Simulation summary

According to LAK, tetragonal Cs2ScI5 [P4/mmm] (uniaxial strain ∥ [001]: +0.75%) has a V/N of 51.1 Å³ per atom.
According to MACE-MPA-0 (machine-learned potential), orthorhombic Mo2RhNi [Pmmn] (biaxially strained by +1.5% in the (001) plane) has a V/N of 14.3 Å³ per atom.
According to r²SCAN+D3(BJ), monoclinic Cu3Al2GaSe6 [C2] has a V/N of 21.1 Å³ per atom.
At the HSE06 hybrid DFT level, Rb2MgIBr3 [Immm] shows a V/N of 38.1 Å³ per atom.